First-principles data

* PtSO4 (I-4): TM calculated band gap 1.66 eV
* CaBi (P63/mmc): DFT-r2SCAN near-Fermi-level density of states (DOS, window half-width ≈ 0.2 eV) 0.335 states/eV per atom, mean Fermi speed 7.830 10⁵ m/s
* Hf3InB (Pm-3m): DFT-PBEsol compression modulus 133 GPa
* Ni6In2C (Fm-3m): LDA (VWN) calculated band gap 0.00 eV
* Sc2FeCuCo4C2 (I4/mmm), at 2 GPa: PBEsol+DMFT largest persistent d-electron local moment in the paramagnet 0.396 Bohr magnetons, instantaneous d-shell moment (maximum over sites) 1.771 Bohr magnetons, QP mass enhancement 1.438
* Mo2W3C5 (Amm2): r²SCAN+D3(BJ) volume per atom 10.3 Å³/atom
* BeCdSSe (R3m): DFT-PBEsol C13 44.28 GPa, C33 153.9 GPa, C44 24.18 GPa, Poisson's ratio (Hill) 0.320, vL (polycrystal) 4.557 km s⁻¹, speed of sound (shear waves, polycrystal) 2.344 km s⁻¹
* Li2CdI4 (P-42m): DFT-HSE06 calculated lowest direct band-gap energy E_dir 3.658 eV
* Ba2Mg3Al (R-3m): SevenNet-0 (machine-learned potential) softest optical mode frequency at q = 0 (negative if unstable) 68.42 cm⁻¹
* LiKMoO4 (I-4): DFT-PBEsol compression modulus 25 GPa
* Cu2Ag (P-3m1): DFT-HSE06 (remark: doubtful) near-Fermi-level density of states (DOS, window half-width ≈ 0.2 eV) 0.268 states/eV per atom
* Hf2HgI2Br2 (C2/m), keeping the Ti2HgI2Br2 lattice: DFT-PBEsol calculated band gap 0.54 eV